Computed values

PET-OMAD-S (machine-learned potential) gives Ag4Cd2GeS8Sn (space group Pm) a formation energy of -0.35 eV/atom.
HSE06 predicts that the point defect B(Be) in BeCdSe2 (space group I-42d) (1/8 substitution) has a theoretical largest E_g near the Fermi energy of 2.469 eV and a theoretical highest occupied to lowest unoccupied eigenvalue gap of 0.000 eV.
r2SCAN+SOC gives a neutral Rh vacancy (11-fold site) in Rh3Al4 (space group R-3m) (28-atom cell, Rh-rich) (remark: doubtful: it includes the strain energy of another functional's geometry) an E_form of 2.24 eV.
r2SCAN gives AlCuNi6 (space group P4/mmm) a unit cell dimension a of 3.510 Å, a lattice parameter c of 7.042 Å, a crystallographic density D_x of 8.474 g/cm3, a nearest-neighbor distance averaged over all atoms of 2.479 Å and a mean Al–neighbor distance (12 nearest neighbors) of 2.489 Å.